When KNaBi4V2O12 in P1 is calculated with r2SCAN+rVV10, the formation energy is -1.95 eV per atom.
When CrNiSi2 in R3, rhombohedral is calculated with DFT-r2SCAN, the formation energy is -0.30 eV per atom.
We ran r2SCAN+rVV10 on NbSn2 in I4/mcm, tetragonal and found that its formation energy is -0.12 eV per atom.
We ran r2SCAN+rVV10 on Ba6Si2OS in R-3 and found that its formation energy is -1.27 eV per atom.
When MnCoGe2 in P21/m, monoclinic is calculated with DFT-r2SCAN, the formation energy is -0.08 eV per atom.
We ran DFT-r2SCAN on MgBe2(CN2)3 in P-3c1, trigonal and found that its formation energy is -0.51 eV per atom.
When CuCrO4 (copper(II) chromate) in Cmcm, orthorhombic is calculated with DFT-r2SCAN, the formation energy is -1.44 eV per atom.
We ran DFT-r2SCAN on ordered Rb0.5K1.5NaAlH6 in P-4m2, tetragonal and found that its formation energy is -0.34 eV per atom.
We ran r2SCAN+U+rVV10 on NiSb3O6 in P-1, triclinic and found that its formation energy is -1.43 eV per atom.
We ran DFT-r2SCAN on LaCr3Sn in P4/nmm, tetragonal and found that its formation energy is -0.20 eV per atom.
When Zr4V3CrAs4 in Pm is calculated with DFT-r2SCAN, the formation energy is -0.92 eV per atom.
When YSbSe4 in P21/m, monoclinic is calculated with r2SCAN+rVV10, the formation energy is -1.02 eV per atom.
When Cu2TaAl in P3m1, trigonal is calculated with DFT-r2SCAN, the formation energy is -0.13 eV per atom.
When CuInXeBr4 in P3, trigonal is calculated with r2SCAN+rVV10, the formation energy is -0.68 eV per atom.
We ran DFT-r2SCAN on ordered Mg0.5Hg0.5SiP2 in I-4, tetragonal and found that its formation energy is -0.33 eV per atom.
We ran r2SCAN+rVV10 on Li4Al3H3 in R-3m (no spin) and found that its formation energy is -0.27 eV per atom.